{"compound": "Nb diffusion along the Σ5 (210)[001] symmetric tilt grain boundary in fcc Ir", "method": "r²SCAN", "remark": "this method missed its lab check", "segregation energy relative to the most stable site in bulk Ir (negative = favourable) [eV]": -0.20}
{"compound": "interstitial K near the Si(001)/Si4O5N2 interface", "system": "0.3 Å into the Si from interface 2, bonded to 1 H + 2 N + 6 O at charge +1, bonded to 1 H + 2 N + 2 O + 2 Si at charge -1", "method": "HSE06", "remark": "one site in one model; this method missed its lab check", "isotropic 29Si hyperfine parameter at the most spin-polarized atom in charge state 0 [MHz]": -169.5}
{"compound": "W–N hydrolysis step in wet etching of surface-oxidized tungsten nitride by pure water (WO2(OH)-NHWO2OH cluster)", "system": "hydrolysis in pure water, 3 additional explicit water molecules", "method": "LC-ωPBE-D3(BJ)/SMD//B3LYP-D4", "remark": "this method missed its lab check; the metal has fewer neighbors than in many solids, so may react far more easily than its film; the metal may hold too few waters; ωB97M-V's barriers on metals are below measured ones; forms with a further bridge, which can be much lower, were left out", "overall free-energy barrier ΔG‡ (25 °C, largest climb from the reactants or any earlier minimum) [kJ/mol]": 29.8, "log10 of the reaction rate per bond in 1/s from the Eyring equation for pure water at 25 °C": 7.6}
{"compound": "(101) face of α-cristobalite (SiO2) bearing 4.9 single silanols (≡Si–OH) per square nanometre", "system": "reaction O-Pd(acac)* + HCOOH → O-Pd(O2CH)* + Hacac (co-reactant's ligand exchange; following O-H* + Pd(acac)2 → O-Pd(acac)* + Hacac; the grafted Pd is bonded to one O and one OH of the surface), in-plane supercell area of 1.63 nm²", "method": "HSE06-D3(BJ)//r2SCAN+rVV10", "remark": "not checked against measurements; other bonds change too", "reaction energy from separated reactants to separated products [eV]": 1.08, "gaseous product desorption energy [eV]": 0.57}
{"compound": "HfO2(001) (monoclinic, hydroxylated, bridging OH at 7.6 nm⁻²)", "system": "Cl atom (in Cl2HHfO; bonded to Hf; one of 2 alike) of the adsorbed product of the step O-HfCl3* + H2O → O-HfCl2(OH)* + HCl (earlier: HfCl4 binds at O-H and loses Cl as HCl), areal coverage of 0.95 per square nanometer", "method": "r2SCAN+rVV10", "remark": "the product may have lower forms", "Cl–Hf bond length [angstrom]": 2.43, "height above the topmost non-hydrogen atom of the adsorbate-free surface [angstrom]": 2.1}
{"compound": "bare wurtzite ZnO(10-10)", "system": "recoil ejection of O from the surface, momentum imparted along the outward normal to O lying 0.99 Å below the uppermost atom and held to the surface by 4 O-Zn bonds, 1.34 nm² surface cell at 0 K", "method": "RPBE on r2SCAN geometries", "remark": "not checked against measurements", "neutral O removal energy at frozen geometry [eV]": 5.91}
{"compound": "decomposition of adsorbed SiClN(C(CH3)(NCH3))(CH3) to adsorbed N,N'-dimethylacetamidinate and adsorbed SiCl over the Co/Si-terminated (110) surface of CoSi2", "system": "Me-amd: N,N'-dimethylacetamidinate", "method": "harmonic transition-state theory on r2SCAN+rVV10//rev-vdW-DF2", "remark": "the same calculation in rev-vdW-DF2 missed its lab check on barriers", "log10 of the forward rate coefficient in s⁻¹ at 200 °C": 9.5, "log10 of the forward rate coefficient in s⁻¹ at 300 °C": 10.2, "log10 of the forward rate coefficient in s⁻¹ at 400 °C": 10.6, "300 °C reverse rate constant per site at unit coverages, log10(k/s⁻¹)": 2.9}
{"compound": "diamond-cubic germanium", "space_group": "Fd-3m, #227", "system": "S on a lattice site (S(Ge)), net charge +2 per defect, number density 1 x 10^20/cm^3, scattering by free charge carriers excluded", "method": "r2SCAN + T-matrix and Boltzmann transport", "remark": "this method missed its lab check on dopants that give free carriers", "phonon thermal conductivity at 300 K with the defect's mass mismatch but unchanged force constants [W/m-K]": 55.4, "κ_L (300 K, defect IFC perturbation only) [W/m-K]": 46.0}
{"compound": "zinc on the hafnium site near the interface of a-HfO2 on a-InGaZn4O7", "system": "d = 1.9 Å from interface 2 into a-HfO2, local coordination 8 × O", "method": "HSE06", "remark": "one site in one model; shallow levels aren't counted; includes a wider rearrangement of the stack", "thermodynamically stable charge state with E_F at the valence band maximum of amorphous InGaZn4O7 [e]": 0.00, "stable charge state at the CBM of amorphous InGaZn4O7 [e]": -2}
{"compound": "Ni atom inserted into amorphous LaAlO3", "system": "charge q = 0, average of all cells", "method": "HSE06 on r2SCAN geometries", "remark": "not checked against measurements; a learned potential made the glass", "energy barrier to migrate 10 Å from the most stable site [eV]": 2.01}
{"compound": "V_O–N complex near the m-HfO2(001)/a-SiO2 interface", "system": "z = 0.8 Å into m-HfO2, with z = 0 at interface 2", "method": "HSE06", "remark": "one site in one model; a lower state of another sort isn't counted; includes a wider rearrangement of the stack; not checked against measurements", "energy gain on capture of a free N atom (positive if bound) without change of the charge state +2 [eV]": 2.81, "binding energy (positive if bound) relative to a free N atom (Fermi level at the VBM of monoclinic HfO2) [eV]": 6.11}
{"compound": "6-atom Sn cluster on CH3-terminated Si(111), with one CH3 per top-layer Si atom", "system": "lowest-energy isomer identified, without surface reaction", "method": "rev-vdW-DF2", "remark": "the same calculation in r2SCAN+rVV10 missed its lab check", "binding energy per atom relative to isolated adatoms (positive = bound) [eV]": 2.35, "fragmentation energy into adsorbed clusters of 4 and 2 atoms [eV]": 3.77, "fragmentation energy into adsorbed clusters of 3 and 3 atoms [eV]": 4.39}
{"compound": "gaseous Co(CO)(NO)(PH3)", "system": "name: carbonyl(nitrosyl)(phosphine)cobalt", "method": "ωB97M-V//ωB97X-D3(BJ)", "remark": "spin-contaminated", "weight of Co-centered 3d orbitals in the vertical-ionization hole orbital [%]": 79, "weight of N-centered 2p orbitals in the vertical-ionization hole orbital [%]": 7, "weight of O-centered 2p orbitals in the vertical-ionization hole orbital [%]": 4, "root-mean-square (RMS) radius of the orbital from which the electron is removed in vertical ionization [angstrom]": 1.2}
{"compound": "first transition structure in the reaction where HF cleaves the Si–N bond of Si(NH2)3–NH2 (a molecular model of silicon nitride) in water", "system": "1 further explicit water, etchant at 1 mol/L, associative path; at this point: Si-F forms", "method": "ωB97M-V/SMD//B3LYP-D4", "Si-N WBO (bond to leaving group)": 0.85, "IAO net charge q(Si) of the central atom [e]": 1.76, "IAO charge on the leaving N [e]": -1.04, "WBI of the forming Si–F bond": 0.16}
{"compound": "reaction SiH3CH3* → CH3* + SiH3* on the Ni/Si termination of NiSi(111) precovered by Cl at 6.9 per nm²", "system": "in-plane cell area 1.16 nm²", "method": "rev-vdW-DF2", "remark": "this method missed its lab check on clean surfaces' barriers; the barrier may be too high, as the path starts above the reactants' lowest state; the saddle has no imaginary mode on a rigid slab; the layer rearranges into a higher form than its reference, and a lower one may exist; the clean surface was searched harder than the layer; it binds differently on the clean surface", "ΔE_a,app (covered − clean), with gas-phase reference states [eV]": 0.65}
{"compound": "β-gallium oxide", "space_group": "C2/m, #12", "system": "Ti–C complex (Ti(Ga)–C(O)), charge 0, spin 1/2, on the Ga site with 6 O at a mean 2.00 Å and the O site with 3 Ga at a mean 1.87 Å, about Cs symmetry, nucleus: Ga with 4 O at 1.83 to 1.87 Å, 3.32 Å from the atom with the most spin, mean of 2 alike", "method": "DD-PBE0 on HSE06 geometries", "remark": "this charge is never the stable one; the isotropic part lacks core polarization", "Fermi contact term for ⁶⁹Ga [MHz]": -7.60, "b(⁶⁹Ga) (axial hf term, A∥ = a + 2b) [MHz]": 0.29}
{"compound": "tausonite (strontium titanate)", "system": "Mo interstitial (Mo(i))", "method": "HSE06", "remark": "a lower state may be missing; less sure for a partly filled d or f shell; the host's gap is unsure; this method missed its lab check", "trap level E_t − E_v (+5/+4) [eV]": 1.86, "trap depth E_c − E_t (+5/+4) [eV]": 1.47, "trap depth E_c − E_t (+4/+2) [eV]": 0.58}
{"compound": "4H-silicon carbide", "system": "F–vacancy complex (F(i)–V(Si)), Si(k) site, total magnetization 1 μ_B (q = -2) and 0 μ_B (q = -3)", "method": "DD-r2SCAN", "remark": "such values missed their lab check", "emission FWHM at 0 K for hole capture in charge state -3 [eV]": 0.36}
{"compound": "SiHI2 on the Si-terminated (110) surface of Mo3Si precovered with 7.4 Br/nm²", "system": "in-plane cell area 1.35 nm²", "method": "rev-vdW-DF2", "remark": "the layer rearranges into a higher form than its reference, and a lower one may exist; an adsorbed state may be short-lived", "Bader charge on the adsorbate (net) [e]": -0.13, "adsorption-induced work function change [eV]": 0.05, "largest harmonic frequency of the adsorbed species [cm^-1]": 2110}
{"compound": "gas-phase reaction between Ga(C2H5)3 and atomic O yielding Ga(CH3CH)(C2H5)2 and OH by abstraction", "method": "ωB97X-D3(BJ)", "charge on Ga in the first product from Hirshfeld population analysis [e]": 0.46, "O-H bond length in the second product (bond formed by the reaction) [angstrom]": 0.98, "Mayer bond order of the new O-H bond in the second product": 0.99, "Hirshfeld partial charge q(O) in the second product [e]": -0.17}
{"compound": "Pt substituted at the Ta position in non-crystalline Ru50Ta50", "system": "averaged over sites", "method": "r²SCAN", "remark": "not checked against measurements; a learned potential made the glass; only 2 sites gave a value; sites were chosen for an easy hop of the host's atom", "impurity–vacancy binding energy with a neighboring V_Ta (positive values mean attraction) [eV]": 0.04, "E_m (hop into adjacent Ta vacancy) [eV]": 1.25}
{"compound": "an O vacancy with 2 N in place of 2 O beside it near the interface of amorphous SiO2 on amorphous InGaZnO4", "system": "6.4 Å into the amorphous InGaZnO4 from interface 1", "method": "r²SCAN", "remark": "one site in one model; the glass itself may hold the carrier; the defect moves or rebonds away from this site; an unsure charge correction; the same calculation in HSE06 missed its lab check", "defect level (+6/+5) above E_V of a-InGaZnO4 [eV]": 1.28}
{"compound": "antimony telluride", "system": "Te recoil, tetradymite structure, site with 6 Sb neighbours, 140 atoms, T = 0 K, r2SCAN+rVV10 lattice, knock-on along [0.66 -1 0.34 -0.02] at 48° to the closest bond direction, path passing 0.9 Å from the Te atom 4.2 Å ahead, one run, E_PKA = 15.7 eV", "method": "r2SCAN molecular dynamics", "PKA displacement magnitude Δr(t = 77.6 fs) [angstrom]": 2.71, "PKA displacement magnitude Δr(t = 120.57 fs) [angstrom]": 3.16, "PKA displacement magnitude Δr(t = 178.52 fs) [angstrom]": 3.22, "PKA displacement magnitude Δr(t = 261.02 fs) [angstrom]": 3.18, "PKA displacement magnitude Δr(t = 396.02 fs) [angstrom]": 3.30, "PKA displacement magnitude Δr(t = 591.02 fs) [angstrom]": 3.04}
{"compound": "sodium chloride", "space_group": "Fm-3m, #225", "system": "tensile axis ∥ [111], all other σ_ij = 0", "method": "RPBE", "true tensile stress at 1% strain [GPa]": 0.30, "true tensile stress at 2.5% strain [GPa]": 0.76, "true tensile stress at 5% strain [GPa]": 1.55, "true tensile stress at 7.5% strain [GPa]": 2.34, "true tensile stress at 10% strain [GPa]": 3.13, "true tensile stress at 12.5% strain [GPa]": 3.90}